PBEsol on HSE06 geometries predicts that a pair made of a substitutional gold impurity and a substitutional tellurium impurity in diamond cubic Si (defect charge +1, total spin 1, approximate point group C3v) (remark: the ground state is unsure) has an integrated spin density summed over all Au sites of 0.30 electrons, an integrated spin density summed over all Si sites of 1.69 electrons and an integrated spin density summed over all Te sites of 0.02 electrons.

PBEsol on HSE06 geometries gives a gold atom occupying a tin lattice site in rutile SnO2 (charge state 0, total spin 1/2, point group close to C2h) an integrated spin density summed over all Au sites of 0.39 electrons, an integrated spin density summed over all O sites of 0.59 electrons and an integrated spin density summed over all Sn sites of 0.02 electrons.